At the rVV10 level, Bi2STeF2 [No. 156] shows a CBM effective mass of 0.47 m0.